Janus SnSSe (P3m1), under +0.75% of biaxial strain in the (0001) plane; PBE+D3(BJ); cell parameter a: 3.782 angstrom; unit-cell edge length c: 5.845 angstrom
ordered InTe0.25Se0.5S0.25, atomically thin sheet; LAK (remark: doubtful: it includes the strain energy of another functional's geometry); mixing energy relative to isostructural In4Se3S and In4Te3S sheets: 1.375 meV atom⁻¹